First-principles data

## SiO2(101) (α-cristobalite, 4.9 single silanols/nm²), reaction Ga-O-H* + TiCl4 → Ga-O-TiCl3* + HCl (next cycle's ligand exchange; following O-H* + GaMe3 → O-GaMe2* + CH4 and then O-GaMe2* + H2O → O-GaMe(OH)* + CH4 and then O-GaMe(OH)* + H2O → O-Ga(OH)2* + CH4; the grafted Ga is bonded to one O and one OH of the surface), in-plane supercell area of 1.63 nm²
RPBE//r²SCAN+rVV10 results
remark: r2SCAN+rVV10 missed its lab check on barriers; the starting surface has a lower form
reaction barrier with respect to the adsorbed initial state: 0.20 eV
TS energy relative to isolated reactants: 0.38 eV
reverse energy barrier from the product state before desorption: 0.44 eV
overall ΔE‡ including the desorption step (greatest rise from any state to any that follows it): 0.38 eV

## otherwise H-covered Si(001)-2×1, reaction P(SiH3)3(g) → P(SiH3)2* + SiH3* (dissociative adsorption) at neighbouring atoms of two dimers in one row (bare Si and bare Si), 2.36 nm² cell
rev-vdW-DF2//r²SCAN+rVV10 results
remark: r2SCAN+rVV10 missed its lab check on barriers; a lower path may exist
energy barrier measured from the adsorbed state: 0.13 eV
E_TS relative to separated reactants: -1.45 eV
E_a,rev: 1.38 eV

## Ge(111) with one H on each top Ge atom, etch step (*Ge)3Ge(NH2) + HF(g) → (*Ge)2GeF(NH2) + *GeH (HF breaking the Ge-Ge back bond), surface area of 1.25 nm² per cell
rev-vdW-DF2//r²SCAN+rVV10 results
remark: r2SCAN+rVV10 missed its lab check on barriers; a higher saddle may lie on the way; a lower path may exist
energy barrier from the adsorbed state: 2.27 eV
transition state energy with respect to the separated reactants: 1.63 eV
reverse reaction barrier: 1.15 eV

## β-Si3N4(0001) with 6.0 NH2 and 6.0 NH per nm², etch step (*N)SnF3 + HF(g) + H2O(g) → *NH + H2O(g) + SnF4(g) (HF breaking the last Sn-N back bond, with H2O as the proton's relay; once the site has reacted with 2 HF; Sn in place of the reacting Si atom; the site also has a dative bond to *NH; the site also has a dative bond to *NH2), 1.50 nm² cell
RPBE//r²SCAN+rVV10 results
remark: r2SCAN+rVV10 missed its lab check on barriers; a higher saddle may lie on the way; a proton is already shared or passed in the adsorbed state; the saddle covers only part of the step
activation energy E_a with respect to the adsorbed reactant state: 1.65 eV